Computed values

Crystal & System & Method & Remark & Binding energy (positive if bound) relative to 2 separate atoms of interstitial F 5.1 Å into the amorphous InGaZnO$_{4}$, Fermi level at the VBM of amorphous InGaZnO$_{4}$ [eV] & Energy gained by binding 2 separate interstitial F atoms from 5.1 Å into a-InGaZnO$_{4}$ (positive if bound), E$_{F}$ at the middle of the a-InGaZnO$_{4}$ band gap [eV] \\
\hline
oxygen vacancy with 2 incorporated fluorine atoms near the interface of amorphous SiO$_{2}$ on amorphous InGaZnO$_{4}$ & 1.3 Å into the a-InGaZnO$_{4}$ from interface 1 & HSE06 & one site in one model; a lower structure may be missing; its depth differs with its charge; not checked against measurements & 2.33 & 2.33 \\